DFT results

According to r²SCAN with semicore states, an O atom (bonded to 2 Ga and 1 Zn at 1.82 to 1.92 Å) in In-Ga-Zn oxide (amorphous, 1:1:2 metal atomic ratio) (defect-free, quenched sample 2) (remark: such values missed their lab check; a learned potential made the glass) has a C_Q(¹⁷O) of 5.39 MHz. At the r2SCAN level, an O atom (bonded to 3 Zn; 3.48 Å from the defect) at an O vacancy holding two H (charge 0; as two H on metals; the missing O was bonded to 2 In and 2 Zn; nearest metals In at 2.2 Å, In at 2.2 Å, Zn at 2.6 Å, Zn at 3.1 Å and In at 3.7 Å) in amorphous In-Ga-Zn oxide (In:Ga:Zn = 2:1:2) (remark: such values missed their lab check; a learned potential made the glass) shows a C_Q(¹⁷O) of 4.62 MHz and an EFG asymmetry parameter η of 0.48. According to HSE06 on r²SCAN geometries, an O atom (bonded to 2 In and 1 Ga; 2.85 Å from the defect) at an O vacancy holding one H (charge +1; as H on metal; the missing O was bonded to 4 In; nearest metals In at 2.0 Å, In at 2.1 Å, In at 2.2 Å, In at 2.8 Å and In at 3.7 Å) in In-Ga-Zn oxide (amorphous, 4:1:1 metal atomic ratio) (remark: such values missed their lab check; a learned potential made the glass) has a C_Q(¹⁷O) of 2.79 MHz. At the r²SCAN with semicore states level, an O atom (bonded to 2 Ga and 1 Zn at 1.83 to 1.98 Å) (the lower in coupling of 2 such) in amorphous Ga-Zn mixed oxide with a molar Ga-to-Zn ratio of 2:1 (defect-free, quenched sample 2) (remark: such values missed their lab check; a learned potential made the glass) shows a C_Q(¹⁷O) of 4.58 MHz. At the LAK on r²SCAN geometries level, an O atom (bonded to 3 In and 1 Ga; 3.55 Å from the defect) at interstitial H (charge -1; as H on metal; nearest metals In at 1.7 Å, In at 2.1 Å, Zn at 2.9 Å, Ga at 3.0 Å and In at 3.1 Å) in In-Ga-Zn oxide (amorphous, 4:2:3 metal atomic ratio) (remark: such values missed their lab check; a learned potential made the glass; usually not the lowest form at this charge) shows a C_Q(¹⁷O) of 1.41 MHz. At the r2SCAN level, an O atom (bonded to 1 In, 1 Ga and 2 Zn; 3.47 Å from the defect) at interstitial H (charge -1; as a hydroxyl; nearest metals Ga at 2.5 Å, Ga at 2.6 Å, Zn at 2.6 Å, In at 2.8 Å and Ga at 2.8 Å) in In-Ga-Zn oxide (amorphous, 1:2:1 metal atomic ratio) (remark: such values missed their lab check; a learned potential made the glass; it may ionize in a larger cell; metals trap two of the electrons, and in HSE06 such forms are almost never as stable as charge +1) shows a C_Q(¹⁷O) of 2.15 MHz and an EFG asymmetry parameter η of 0.14. At the HSE06 on r²SCAN geometries level, an O atom (bonded to 2 In and 2 Zn; 3.07 Å from the defect) at an O vacancy holding one H (charge +1; as H on metal; the missing O was bonded to 3 In and 1 Zn; nearest metals Zn at 1.6 Å, In at 2.1 Å, In at 2.6 Å, Zn at 3.0 Å and In at 3.0 Å) in In-Ga-Zn oxide (amorphous, 5:1:3 metal atomic ratio) (remark: such values missed their lab check; a learned potential made the glass) shows a C_Q(¹⁷O) of -2.66 MHz. According to HSE06 on r²SCAN geometries, an O atom (bonded to 2 In, 1 Ga and 1 Zn; 2.27 Å from the defect) at an O vacancy (charge +2; the missing O was bonded to 2 In, 1 Ga and 1 Zn; nearest metals In at 2.0 Å, Zn at 2.1 Å, Ga at 2.3 Å, In at 2.8 Å and In at 2.8 Å) in a-InGaZnO4 model prepared by cooling at 3 K/ps (remark: such values missed their lab check; a learned potential made the glass; includes a lasting rearrangement of the glass) has a C_Q(¹⁷O) of -3.01 MHz. According to LAK on r²SCAN geometries, an O atom (bonded to 2 In and 2 Zn; 3.27 Å from the defect) at an O vacancy holding one H (charge -1; as H on metal; the missing O was bonded to 2 In and 1 Zn; nearest metals In at 1.6 Å, In at 2.1 Å, In at 2.2 Å, Zn at 2.6 Å and Zn at 3.1 Å) in In-Ga-Zn oxide (amorphous, 3:1:1 metal atomic ratio) (remark: such values missed their lab check; a learned potential made the glass; it may ionize in a larger cell; metals trap two of the electrons, and in HSE06 such forms are almost never as stable as charge +1) has a C_Q(¹⁷O) of -2.42 MHz. According to r2SCAN, an O atom (bonded to 1 Ga and 2 Zn; 1.59 Å from the defect) at interstitial H (charge -1; as a hydroxyl; nearest metals Zn at 2.2 Å, Ga at 2.3 Å, Zn at 2.5 Å, Zn at 2.6 Å and Zn at 2.7 Å) in amorphous Ga-Zn mixed oxide with a molar Ga-to-Zn ratio of 1:5 (remark: such values missed their lab check; a learned potential made the glass; metals trap two of the electrons, and in HSE06 such forms are almost never as stable as charge +1; includes a lasting rearrangement of the glass) has a C_Q(¹⁷O) of 4.32 MHz and an EFG asymmetry parameter η of 0.58. At the HSE06 on r²SCAN geometries level, an O atom (bonded to 3 In and 1 Ga; to 2 In and 1 Ga without the defect; 2.83 Å from the defect) at interstitial H (charge -1; as H on metal; nearest metals Ga at 1.6 Å, In at 2.1 Å, Ga at 2.9 Å, Ga at 3.3 Å and Ga at 3.7 Å) in In-Ga-Zn oxide (amorphous, 2:1:1 metal atomic ratio) (remark: such values missed their lab check; a learned potential made the glass; usually not the lowest form at this charge; includes a lasting rearrangement of the glass) shows a C_Q(¹⁷O) of 3.40 MHz. According to LAK on r²SCAN geometries, an O atom (bonded to 1 In and 2 Ga at 1.81 to 2.19 Å) in amorphous In-Ga mixed oxide with a molar In-to-Ga ratio of 3:1 (defect-free, quenched sample 2) (remark: such values missed their lab check; a learned potential made the glass) has a C_Q(¹⁷O) of 5.12 MHz. According to r2SCAN, an O atom (bonded to 2 In and 2 Zn; 3.92 Å from the defect) at interstitial H (charge +1; as a hydroxyl; nearest metals In at 2.5 Å, In at 2.6 Å, In at 2.9 Å, In at 3.2 Å and Zn at 3.2 Å) in amorphous In-Zn mixed oxide with a molar In-to-Zn ratio of 1:1 (remark: such values missed their lab check; a learned potential made the glass; includes a lasting rearrangement of the glass) has a C_Q(¹⁷O) of 1.66 MHz and an EFG asymmetry parameter η of 0.45. At the LAK on r²SCAN geometries level, an O atom (bonded to 3 In and 1 Ga at 1.92 to 2.42 Å) in amorphous In-Ga mixed oxide with a molar In-to-Ga ratio of 1:1 (defect-free, quenched sample 1) (remark: such values missed their lab check; a learned potential made the glass) shows a C_Q(¹⁷O) of -3.60 MHz. At the LAK on r²SCAN geometries level, an O atom (bonded to 3 In; 2.63 Å from the defect) at interstitial H (charge -1; as H on metal; nearest metals In at 1.9 Å, In at 1.9 Å, In at 2.4 Å, Zn at 2.7 Å and In at 3.0 Å) in amorphous In-Ga-Zn oxide (In:Ga:Zn = 10:1:1) (remark: such values missed their lab check; a learned potential made the glass; usually not the lowest form at this charge) shows a C_Q(¹⁷O) of 4.19 MHz. At the r2SCAN level, an O atom (bonded to 1 In and 3 Zn at 2.01 to 2.17 Å) in In-Ga-Zn oxide (amorphous, 5:1:6 metal atomic ratio) (defect-free, quenched sample 1) (remark: such values missed their lab check; a learned potential made the glass) shows a C_Q(¹⁷O) of 2.10 MHz and an EFG asymmetry parameter η of 0.57. According to r2SCAN, an O atom (neighbours Ga at 1.89 Å (which has 5 O), Ga at 2.05 Å (5 O), Ga at 2.07 Å (4 O), Ga at 2.16 Å (5 O); 3.45 Å from the defect) at an O vacancy (charge +2; the missing O was bonded to 3 Ga; nearest metals Ga at 2.4 Å, Ga at 2.5 Å, Ga at 2.6 Å, Ga at 3.5 Å and Ga at 3.5 Å) in amorphous Ga2O3 (remark: such values missed their lab check; a learned potential made the glass; includes a lasting rearrangement of the glass) has a C_Q(¹⁷O) of 3.65 MHz and an EFG asymmetry parameter η of 0.86. At the HSE06 on r²SCAN geometries level, an O atom (bonded to 1 In and 2 Ga; 2.68 Å from the defect) at an O vacancy holding one H (charge +1; as H on metal; the missing O was bonded to 3 Ga; nearest metals Ga at 1.8 Å, Ga at 2.2 Å, Ga at 2.3 Å, Ga at 2.8 Å and Ga at 3.4 Å) in amorphous In-Ga mixed oxide with a molar In-to-Ga ratio of 1:5 (remark: such values missed their lab check; a learned potential made the glass) shows a C_Q(¹⁷O) of 5.73 MHz. According to HSE06 on r²SCAN geometries, an O atom (bonded to 2 Ga and 1 Zn; 2.84 Å from the defect) at an O vacancy (charge 0; the missing O was bonded to 3 Ga; nearest metals Ga at 1.6 Å, Ga at 1.6 Å, Ga at 2.3 Å, Ga at 3.3 Å and Ga at 3.7 Å) in amorphous Ga-Zn mixed oxide with a molar Ga-to-Zn ratio of 5:1 (remark: such values missed their lab check; a learned potential made the glass) has a C_Q(¹⁷O) of 5.71 MHz. According to r2SCAN, an O atom (bonded to 2 In and 2 Zn; 2.76 Å from the defect) at an O vacancy (charge +2; the missing O was bonded to 1 In, 1 Ga and 1 Zn; nearest metals In at 2.3 Å, Zn at 2.5 Å, Ga at 2.7 Å, In at 3.4 Å and In at 3.5 Å) in In-Ga-Zn oxide (amorphous, 1:1:4 metal atomic ratio) (remark: such values missed their lab check; a learned potential made the glass) has a C_Q(¹⁷O) of 2.89 MHz and an EFG asymmetry parameter η of 0.82. At the HSE06 on r²SCAN geometries level, an O atom (bonded to 1 Ga and 2 Zn; 3.14 Å from the defect) at an O vacancy (charge +2; the missing O was bonded to 1 Ga and 3 Zn; nearest metals Ga at 2.1 Å, Zn at 2.4 Å, Zn at 2.4 Å, Zn at 2.6 Å and Zn at 2.9 Å) in In-Ga-Zn oxide (amorphous, 1:3:6 metal atomic ratio) (remark: such values missed their lab check; a learned potential made the glass; includes a lasting rearrangement of the glass) shows a C_Q(¹⁷O) of 5.10 MHz. At the HSE06 on r²SCAN geometries level, an O atom (bonded to 1 In and 2 Ga; 3.11 Å from the defect) at an O vacancy holding one H (charge -1; as H on metal; the missing O was bonded to 1 In and 2 Ga; nearest metals Ga at 1.7 Å, In at 1.8 Å, Ga at 2.3 Å, Ga at 3.2 Å and Ga at 3.3 Å) in In-Ga-Zn oxide (amorphous, 1:4:1 metal atomic ratio) (remark: such values missed their lab check; a learned potential made the glass; metals trap two of the electrons, and in HSE06 such forms are almost never as stable as charge +1) shows a C_Q(¹⁷O) of 4.04 MHz. According to HSE06 on r²SCAN geometries, an O atom (neighbours In at 2.00 Å (which has 6 O), In at 2.09 Å (5 O), In at 2.10 Å (6 O); 3.38 Å from the defect) at an O vacancy holding one H (charge +1; as H on metal; the missing O was bonded to 2 In and 2 Zn; nearest metals In at 1.9 Å, Zn at 1.9 Å, In at 2.4 Å, Zn at 2.4 Å and Zn at 3.7 Å) in In-Ga-Zn oxide (amorphous, 2:1:3 metal atomic ratio) (remark: such values missed their lab check; a learned potential made the glass) has a C_Q(¹⁷O) of 5.38 MHz and an EFG asymmetry parameter η of 0.31. According to r2SCAN, an O atom (bonded to 1 In and 2 Zn at 1.87 to 2.01 Å) in amorphous In-Zn mixed oxide with a molar In-to-Zn ratio of 1:3 (defect-free, quenched sample 1) (remark: such values missed their lab check; a learned potential made the glass) has a C_Q(¹⁷O) of 5.16 MHz and an EFG asymmetry parameter η of 0.59. At the HSE06 on r²SCAN geometries level, an O atom (bonded to 1 In and 2 Ga; 2.82 Å from the defect) at interstitial H (charge +1; as a hydroxyl; nearest metals Ga at 2.5 Å, Ga at 2.6 Å, Ga at 2.6 Å, In at 2.8 Å and In at 2.9 Å) in amorphous In-Ga oxide (In:Ga = 2:1) (remark: such values missed their lab check; a learned potential made the glass) shows a C_Q(¹⁷O) of 4.80 MHz. According to HSE06 on r²SCAN geometries, an O atom (bonded to 4 In at 2.06 to 2.36 Å) in amorphous In-Zn mixed oxide with a molar In-to-Zn ratio of 5:1 (defect-free, quenched sample 2) (remark: such values missed their lab check; a learned potential made the glass) has a C_Q(¹⁷O) of -2.57 MHz. According to HSE06 on r²SCAN geometries, an O atom (bonded to 3 In and 1 Zn; 3.14 Å from the defect) at an O vacancy holding two H (charge +2; as one H on metal and a hydroxyl; the missing O was bonded to 2 In and 2 Zn; nearest metals Zn at 1.9 Å, In at 2.0 Å, In at 2.3 Å, Zn at 3.0 Å and Zn at 3.5 Å) in amorphous In-Zn oxide (In:Zn = 1:2) (remark: such values missed their lab check; a learned potential made the glass) has a C_Q(¹⁷O) of 2.14 MHz. At the LAK on r²SCAN geometries level, an O atom (bonded to 1 In and 3 Zn; to 1 In and 2 Zn without the defect; 3.33 Å from the defect) at interstitial H (charge -1; as a hydroxyl; nearest metals Zn at 2.5 Å, Ga at 2.6 Å, Zn at 2.6 Å, Zn at 2.6 Å and In at 2.7 Å) in In-Ga-Zn oxide (amorphous, 3:1:2 metal atomic ratio) (remark: such values missed their lab check; a learned potential made the glass; it may ionize in a larger cell; metals trap two of the electrons, and in HSE06 such forms are almost never as stable as charge +1; includes a lasting rearrangement of the glass; the sign means little, as η is near 1) shows a C_Q(¹⁷O) of -1.88 MHz. According to r2SCAN, an O atom (bonded to 2 In and 1 Zn at 2.01 to 2.10 Å) in In-Ga-Zn oxide (amorphous, 3:2:1 metal atomic ratio) (defect-free, quenched sample 2) (remark: such values missed their lab check; a learned potential made the glass) has a C_Q(¹⁷O) of 4.12 MHz and an EFG asymmetry parameter η of 0.05. At the HSE06 on r²SCAN geometries level, an O atom (bonded to 2 In and 1 Ga; to 3 In and 1 Ga without the defect; 2.19 Å from the defect) at an O vacancy holding one H (charge +1; as H on metal; the missing O was bonded to 1 In and 2 Ga; nearest metals Ga at 2.0 Å, In at 2.0 Å, Ga at 2.4 Å, Ga at 3.5 Å and Zn at 3.5 Å) in In-Ga-Zn oxide (amorphous, 2:3:1 metal atomic ratio) (remark: such values missed their lab check; a learned potential made the glass; the sign means little, as η is near 1) shows a C_Q(¹⁷O) of 4.59 MHz. According to HSE06 on r²SCAN geometries, an O atom (bonded to 3 Ga and 1 Zn at 1.88 to 2.13 Å) in In-Ga-Zn oxide (amorphous, 1:3:2 metal atomic ratio) (defect-free, quenched sample 4) (remark: such values missed their lab check; a learned potential made the glass) has a C_Q(¹⁷O) of 3.66 MHz.